First-principles data

SnSe2/CdI2 heterobilayer by HSE06 with r2SCAN's spin-orbit shift → calculated lower sheet's gap 3.116 eV, calculated upper sheet's gap 1.452 eV
cubic Mo(111)/trigonal CaMg2Sb2(0001) stack by r2SCAN+rVV10 (remark: this method failed a lab check: work of separation) → work of separation 2.77 J/m²